We ran rev-vdW-DF2//r2SCAN+rVV10 on the etch step *Al + *OH + HF(g) → *Al-F + H2O(g) (HF turning OH into H2O) on α-Al2O3(1-102) hydroxylated to 4.1 terminal OH and 4.1 bridging OH per nm² (1.22 nm² surface cell) (remark: not checked against measurements) and found that its relative energy of the separated products (separated reactants = 0) is -0.21 eV, its energy of reaction for the most favourable site examined, with reactants and products at infinite separation is -0.51 eV and its ΔE_rxn from isolated reactants to adsorbed products (before desorption) is -1.86 eV. When Cl substituting for Co at the coincidence interface of Si-terminated CoSi2(111) with bcc Ta(110) (1.22 nm² of interface per solute atom, supercell with 5:8 surface cells, rotation angle 24.7°, in-plane strains in Ta of 0.5% and -1.5%) is calculated with DFT (r2SCAN) (remark: not checked against measurements; an idealized interface, with no sites tried inside the Ta; the solute relaxes over 1 Å off that site), the ΔE_seg for the lowest-energy segregation site, bulk CoSi2 substitutional reference (negative = attractive) is -0.69 eV. When a parallel-stacked WSi2N4 bilayer at the 50% point between AbBcBbA BcCaCcB and AbBcBbA CaAbAaC (in-plane lattice strained +2% along both axes, site letters run upward, cations lowercase and anions uppercase) is calculated with HSE06-D3(BJ) on r2SCAN+rVV10 geometries (remark: not checked against measurements; sensitive to the layer spacing, which this method didn't relax), the relative energy with respect to AbBcBbA BcCaCcB stacking is 20.61 meV per unit cell. When the ligand transfer F* + CF3COOH → CF3COO* + HF, which hands CF3COO to a top Zn atom (originally bonded to 4 F and 1 O) on fluorinated w-ZnO(10-10) (11.9 F/nm²) (1.34 nm² surface cell) is calculated with r2SCAN+rVV10 (remark: the product has a lower form; the surface is metastable, as it has a lower form), the zero-point energy correction to the reaction energy, from separated reactants to separated products is -0.08 eV. When the SnSSe/SnS2 heterobilayer (SnSSe on top, ordered S-Sn-Se from the bottom) under interlayer sliding from AbC AcB to AbC BaC stacking (bottom-up stacking notation, uppercase anions, strained into a commensurate 1×1 cell) is calculated with DFT-LDA (remark: not checked against measurements), the lattice constant a is 3.656 Å, the change in the potential step ΔV = V(vacuum above) − V(vacuum below) is -73.6 mV, the switchable out-of-plane polarization P_2D (half the absolute change in dipole per area) is 0.326 pC/m, the ΔE_slide out of the AbC BaC stacking configuration is 27.61 meV per unit cell, the sliding energy barrier per unit area, starting from AbC BaC stacking is 2.385 meV/Å^2 and the ΔE_slide out of the AbC AcB stacking configuration is 20.78 meV per unit cell. We ran RPBE ΔSCF on r2SCAN+rVV10 geometries on a surface Ir atom (bonded to 9 Ir, and to C and Cr of the adsorbate; 1.2 Å below the adsorbate-free surface's top heavy atom) beside reacted Cr(CO)6 (split into C4CrO4 (on Ir), CO2 (with O from the slab, with no bond to the surface) and CO (on Ir)) on (111) surface of iridium with 25% of its fcc hollows occupied by oxygen in a 2×2 superstructure (adsorption density 0.98 nm⁻²) (remark: its lab check passed, but had no case like this; other products may be lower) and found that its Ir 4f7/2 core-level binding energy relative to EF (calibrated against one experimental peak) is 60.74 eV and its Ir 4f7/2 BE shift from the substrate signal is -0.07 eV. We ran transition-state theory with Eckart tunneling on PBE0-D3(BJ)//ωB97X-D3(BJ) on the gas-phase protonolysis CpIn + N2H4 → In(NH2NH) + CpH (remark: the same calculation in ωB97M-V missed its lab check on rates) and found that its log₁₀ of the second-order rate constant (cm³ molecule⁻¹ s⁻¹) in the infinite-pressure limit at 100 °C is -26.8, its log₁₀ of the second-order rate constant (cm³ molecule⁻¹ s⁻¹) in the infinite-pressure limit at 200 °C is -24.0, its log₁₀ of the second-order rate constant (cm³ molecule⁻¹ s⁻¹) in the infinite-pressure limit at 300 °C is -22.1 and its log₁₀ of the second-order rate constant (cm³ molecule⁻¹ s⁻¹) in the infinite-pressure limit at 400 °C is -20.8. We ran RPBE on cubic wolfram [Pm-3n] (A15, tension ∥ [110], all other σij = 0) (remark: past the first instability in r2SCAN) and found that its tensile Cauchy stress σ at a strain of 17.5% is 32.1 GPa, its tensile Cauchy stress σ at a strain of 20% is 32.7 GPa, its tensile Cauchy stress σ at a strain of 22.5% is 32.5 GPa and its tensile Cauchy stress σ at a strain of 25% is 31.7 GPa. When the gas-phase ion-pair formation e⁻ + ScH(iPr)2 → ScH(iPr)⁺ + iPr⁻ + e⁻ is calculated with CCSD(T)//ωB97X-D3(BJ) (remark: not checked against measurements), the thermodynamic threshold energy at 0 K is 8.73 eV. When gaseous MgCp(iPr) (name: (cyclopentadienyl)(isopropyl)magnesium) is calculated with r2SCAN-D4//ωB97X-D3(BJ) (remark: not checked against measurements), the ionisation energy (vertical) is 7.70 eV and the AIE is 6.96 eV. We ran RPBE + defect scattering theory on the Va_Al–N_i center in orthorhombic ReAl6 [Cmcm] (vacancy on the 8g Al site, in a hole beside the vacant site) (remark: not checked against measurements; only the initial slope, as a whole at.% may add far less; may not be converged with the cell's size) and found that its direction-averaged residual resistivity per atomic percent in the dilute limit is 89.1 μΩ cm per at.%. We ran HSE06 ΔSCF on r2SCAN+rVV10 geometries on a surface Hf atom (bonded to 5 F and 2 O, and to O of the adsorbate; 1.2 Å below the adsorbate-free surface's top heavy atom) beside adsorbed atomic O on fluorinated m-HfO2(-111) at a coverage of 18.3 F atoms nm⁻² (adsorption density 0.76 nm⁻²) (remark: its lab check passed, but had no case like this; the surface is metastable, as it has a lower form; a bond of the surface opens; less sure for a transition metal in a compound) and found that its Hf 4f7/2 BE shift from the substrate signal is 1.60 eV. When V on Al's site in IrAl [Pm-3m] is calculated with RPBE on r2SCAN geometries (remark: not checked against measurements), the dissolution energy of V with elemental bulk V and Al as reference states is 1.45 eV. When Si-H bond cleavage in SiH2(GeH3)-H (SiGe cluster model) by aqueous NH2O⁻ (plus 3 explicit H2O, etchant conc. 1 M, proceeding associatively) is calculated with DLPNO-CCSD(T)/CBS//B3LYP-D4 plus ωB97M-V/SMD solvation (remark: this method missed its lab check; the change with temperature is unreliable), the per-bond log10 TST rate (rate in s⁻¹) for 1 M etchant at T = 80 °C is -0.6. When CH3CH* dissociation to CH3C* and H* on NiSi(010) with mixed Ni/Si termination (indexed with b < a < c) is calculated with harmonic transition-state theory on RPBE//rev-vdW-DF2, the log10 of the rate constant of the forward reaction in s⁻¹ at 200 °C is 4.8, the log10 of the rate constant of the forward reaction in s⁻¹ at 300 °C is 6.3, the log10 of the rate constant of the forward reaction in s⁻¹ at 400 °C is 7.3 and the common logarithm of the rate constant of the back reaction in s⁻¹ per site, at 300 °C and unit coverages is 7.9. We ran harmonic transition-state theory on r2SCAN+rVV10//rev-vdW-DF2 on the reaction HfNCl3* → HfCl3* + N* on Hf/N-terminated HfN(100) (remark: the same calculation in rev-vdW-DF2 missed its lab check on barriers; the saddle has no imaginary mode on a rigid slab; the barrier may be too low, as DFT didn't follow the whole path) and found that its log10 of the rate constant of the forward reaction in s⁻¹ at 200 °C is -29.9, its log10 of the rate constant of the forward reaction in s⁻¹ at 300 °C is -22.5, its log10 of the rate constant of the forward reaction in s⁻¹ at 400 °C is -17.2 and its common logarithm of the rate constant of the back reaction in s⁻¹ per site, at 300 °C and unit coverages is 2.1.